Si dangling bond (backed by three Si) near the interface of HfO2/SiO2 on Si(001) (model 2), 0.6 Å into the Si from interface 1, the upper (001) face of Si against SiO2, total charge 0, reaction: Si• + H2 → Si-H + H; r2SCAN meta-GGA (remark: one path at one site in one model; the end is hardly a minimum; the products have a lower arrangement; the same calculation in HSE06 missed its lab check); energy of the final state relative to the neutral dangling bond alone and H2 in the gas: 1.11 eV
gas-phase silylation RuCp2 + SiH4 → Ru(SiH3)Cp + CpH; PW6B95-D3(BJ)//ωB97X-D3(BJ) (remark: not checked against measurements); reaction enthalpy at 298 K: 331.6 kJ/mol
aqueous conversion of [MoO2(H2PO4)(OH)(H2O)2] (distorted octahedral, singlet, ligand bound by 1 phosphoryl O, protonated at phosphoryl O ×2) to [MoO2(H2PO4)(OH)(H2O)] (trigonal bipyramidal, singlet, ligand bound by 1 phosphoryl O, protonated at phosphoryl O ×2), balanced by liquid water; ligand, in any protonation state: phosphate; LC-ωPBE-D3(BJ)/SMD//B3LYP-D4 with no outer waters (remark: not checked against measurements); standard Gibbs energy change at 25 °C: -1.0 kJ/mol
amorphous phase of In-Ga-Zn-O with 2:1:1 cation stoichiometry, In atom (bonded to 5 O and 1 H; to 6 O without the defect; 1.83 Å from the defect) at interstitial H (charge -1; as H on metal; nearest metals Zn at 1.6 Å, In at 1.8 Å, In at 3.2 Å, In at 3.4 Å and Ga at 3.5 Å); LAK on r2SCAN geometries (remark: such values missed their lab check, which had only other elements; a learned potential made the glass; usually not the lowest form at this charge; includes a lasting rearrangement of the glass); quadrupole coupling C_Q of ¹¹⁵In: -126 MHz
the gas-phase ion-pair formation e⁻ + Ru(C4H6)(CO)2 → Ru(C4H6)(CO)⁻ + CO⁺ + e⁻, ligand: butadiene; PBE0-D3(BJ)//ωB97X-D3(BJ) (remark: not checked against measurements); thermochemical threshold energy at 0 K: 15.04 eV
NbRu (space group P4/mmm), r2SCAN-relaxed structure; DFT (PBEsol) (remark: the lattice has imaginary phonons at 295 K in one or more functionals); ballistic conductance per area (across the (001) plane): 1.46 ×10¹⁵ S/m²; ballistic conductance per area (across the (100) plane): 1.31 ×10¹⁵ S/m²; ballistic conductance per area (across the (110) plane): 1.30 ×10¹⁵ S/m²; ballistic conductance per area (across the (101) plane): 1.47 ×10¹⁵ S/m²; ballistic conductance per area (across the (111) plane): 1.44 ×10¹⁵ S/m²
gaseous CHI3, name: triiodomethane; ωB97M-V//ωB97X-D3(BJ); change in the cation's energy on relaxing from the neutral's geometry (the cation is rearranged): -0.21 eV; change in the anion's energy on relaxing from the neutral's geometry: -0.57 eV
adsorbate-free Rh(111), N atom (in C2H6N; bonded to 2 C, and to 2 Rh of the surface) of reacted Ta(NMe2)5 (split into C8H24N4Ta (on Rh) and C2H6N (on Rh)), areal coverage of 1.01 per square nanometer; RPBE ΔSCF on r2SCAN+rVV10 geometries (remark: its lab check passed, but had no case like this; other products may be lower); core-level N 1s binding energy (from the Fermi level, calibrated to one measured line): 398.50 eV
NiAl (space group Pm-3m), step (edge ∥ [011]) on the (100) surface (Al termination), unreconstructed, one layer high, from the vicinal (3 -1 1) surface with terraces 6.1 Å wide, third lowest-energy edge termination in PBEsol at midway chemical potentials, whose least coordinated atom is Al with 4 neighbours, with 1 more Al atom per period than the crystal and its terraces would have; RPBE on rescaled PBEsol geometries (remark: the same calculation in r2SCAN+rVV10 missed its lab check); step formation energy per period (chemical potentials midway between the pure elements' limits): 1207 meV; step formation energy per length (chemical potentials midway between the pure elements' limits): 292.8 meV/Å; step formation energy per period (Ni-rich, at pure Ni's chemical potential): 1851 meV; step formation energy per period (Al-rich, at pure Al's chemical potential): 563 meV
(101)-oriented α-cristobalite SiO2 with 2.4 O–TMS and 2.4 OH surface groups per 100 Å², band of the antisymmetric Si-O stretch of O bonded to two Si (the higher in wavenumber of 2 such; one mode per cell), computational cell 1.6 nm² in area; r2SCAN+rVV10 (remark: such values missed their lab check in r2SCAN+rVV10; one of several forms of this termination); harmonic wavenumber: 1135 cm-1; harmonic wavenumber with D in place of H: 1137 cm-1
Al2O3 (amorphous, 7.2 surface OH per nm²), O atom (bonded to C and Hf, and to Al of the surface; O-C 1.42 Å, O-Hf 2.33 Å, O-surface Al 1.85 Å) of intact adsorbed Hf(OMe)4, areal coverage of 0.90 per square nanometer; r2SCAN+rVV10 (remark: one small patch, and a learned potential made the glass; the surface is metastable, as it has a lower form; partly dissociated, with a bond stretched by over 18%; a bond of the surface opens); height above the adsorbate-free surface's top heavy atom: 0.0 Å
a-InGaZnO4 obtained at a quenching rate of 270 K ps⁻¹, In atom (bonded to 5 O; to 6 O without the defect; 2.41 Å from the defect) at an O vacancy holding one H (charge +1; as H on metal; the missing O was bonded to 1 In and 3 Zn; nearest metals Zn at 1.9 Å, Zn at 1.9 Å, Zn at 2.3 Å, In at 2.4 Å and Ga at 3.6 Å); r2SCAN meta-GGA (remark: such values missed their lab check, which had only other elements; a learned potential made the glass); quadrupole coupling C_Q of ¹¹⁵In: 296 MHz; field-gradient asymmetry η: 0.32